Calculated properties

| Crystal | Space group | Case | Theory | Remark | Formation energy E_f [eV] |
|---|---|---|---|---|---|
| MgZnSe₂ | Cm, No. 8 | neutral missing Se atom (V_Se) (site 2 of 8), 32-atom simulation cell, with respect to the elemental phases | BEEF-vdW | doubtful: it includes the strain energy of another functional's geometry | 3.3 |
| NbMoSeTe₃ | P3m1, No. 156 | neutral F interstitial (Fᵢ), 24-atom simulation cell, with respect to the elemental phases | r2SCAN | doubtful: it includes the strain energy of another functional's geometry | -2.3 |